First-principles data

monoclinic (P21/c) Hf0.5Zr0.5O2 with Tb on 12.5% of the cation sites and compensating vacancies on 3.12% of the O sites, stress-free, one quasi-random Hf14Zr14Tb4O62 cell by r2SCAN+rVV10 => Tb effective coordination number 6.6, mean bond length of terbium atoms 2.298 Å, Hf effective coordination number 6.5, mean bond length of hafnium atoms 2.120 Å, Zr effective coordination number 6.5, mean bond length of zirconium atoms 2.137 Å